With TASK, we obtain for monoclinic ScBr$_{2}$Cl (C2/m) a theoretical bandgap energy of 3.6 eV.
Calculations on orthorhombic ZrBa$_{2}$F$_{8}$ (Pnma) with HSE06 yield a theoretical bandgap energy of 8.5 eV.
With DD-r²SCANH, we obtain for monoclinic GaTbF$_{4}$ (Cm) (remark: 4f levels left out) a theoretical bandgap energy of 5.1 eV.
Calculations on tetragonal ordered Hg$_{0.5}$Zn$_{0.5}$O (I$\bar{4}$m2) with r²SCAN+rVV10 yield a theoretical bandgap energy of 1.1 eV.
Calculations on cubic ZrLiSe$_{2}$ (Fd$\bar{3}$m) with r²SCAN yield a theoretical bandgap energy of 0.0 eV.
Calculations on Zr4Si7 (P-4m2) with r²SCAN yield a theoretical bandgap energy of 0.0 eV.
With r²SCAN+rVV10, we obtain for rhombohedral Al2BiIn3Sb4 (R3m, rhombohedral) a theoretical bandgap energy of 0.4 eV.
With r²SCAN, we obtain for orthorhombic CaB$_{2}$C$_{14}$ (Cmm2) a theoretical bandgap energy of 0.4 eV.
With HSE06, we obtain for trigonal AgTe2Tm (P3m1, trigonal) (remark: 4f levels left out) a theoretical bandgap energy of 1.7 eV.
With HSE06, we obtain for rhombohedral SiSF$_{8}$ (R3) a theoretical bandgap energy of 7.2 eV.
Experiment gives Mg2GeO4 (spinel, Fd-3m) an optical gap of 5.1 eV (film, spectroscopic ellipsometry). With HSE06, we obtain for spinel Mg$_{2}$GeO$_{4}$ a theoretical bandgap energy of 5.2 eV.
Calculations on tetragonal SiF$_{4}$ (I4/mmm) with HSE06 yield a theoretical bandgap energy of 8.7 eV.